With DFT-PBEsol, we obtain for BaCaHf2O6 (#6) (remark: doubtful) a hole effective mass (harmonic mean over directions) of 1.701 m0.
Calculations on Ta3CN2 (#44) with PET-OMat-S (machine-learned potential) yield an atomic volume of 12 Å^3/atom.